Calculated properties

2×1-reconstructed clean Si(001), reaction Ge2H6(g) → GeH3* + GeH3* (dissociative adsorption; the two halves go to facing atoms of two dimer rows) at whichever two nearby dimer atoms give the lowest path (bare Si and bare Si), cell cross-section 2.36 nm² parallel to the surface by transition-state theory on r2SCAN+rVV10 (remark: this method missed its lab check on barriers; a state with two lone dangling bonds may have a lower, spin-polarized form) → log10 of the rate of crossing the barrier in s⁻¹ (from the gas at 1 Torr, per free site, 400 °C) 1.8, log10 of the rate of crossing the barrier in s⁻¹ (from the gas at 1 Torr, per free site, 600 °C) 1.8, log10 of the rate of crossing the barrier in s⁻¹ (from the gas at 1 Torr, per free site, 800 °C) 1.9, log10 of the rate of crossing the barrier in s⁻¹ (from the gas at 1 Torr, per free site, 1000 °C) 2.0, log10 of the rate constant of crossing the barrier in s⁻¹ (from the adsorbed state, 400 °C) 7.9, log10 of the rate constant of crossing the barrier in s⁻¹ (from the adsorbed state, 600 °C) 9.0
α-cristobalite SiO2(101) with 4.9 single silanols per nm², etch step (*O)SiF3 + CF2(g) → SiF3-CF2-*O (CF2 inserting into the Si-O back bond; once the site has reacted with 2 HF), 1.63 nm² cell by transition-state theory on HSE06-D3(BJ)//r2SCAN+rVV10 with a CCSD(T) cluster correction (remark: r2SCAN+rVV10 missed its lab check on barriers) → log10 of the rate of crossing the barrier in s⁻¹ (from the gas at 1 Torr, per free site, 25 °C) -16.1, log10 of the rate of crossing the barrier in s⁻¹ (from the gas at 1 Torr, per free site, 250 °C) -9.2, log10 of the rate of crossing the barrier in s⁻¹ (from the gas at 1 Torr, per free site, 600 °C) -5.4, log10 of the rate constant of crossing the barrier in s⁻¹ (from the adsorbed state, 25 °C) -9.5, log10 of the rate constant of crossing the barrier in s⁻¹ (from the adsorbed state, 250 °C) -0.8, log10 of the rate constant of crossing the barrier in s⁻¹ (from the adsorbed state, 600 °C) 3.9